Computed values

DFT-PBE gives Ca2Ir2S5O in Amm2 (remark: doubtful: the cell and its end members may not have kept one structure) an alloy formation enthalpy from the Cmcm parent compounds CaIrO₃ and CaIrS₃ of 12.04 meV per atom.